Simulation summary

Q: What does r2SCAN give for Sn$_4$Cu$_3$Au (P$\bar{3}$m1, No. 164) (remark: doubtful: it includes the strain energy of another functional's geometry)?
A: The excess enthalpy over a mechanical mixture of P63/mmc SnCu and P63/mmc SnAu is -9.558 meV/atom.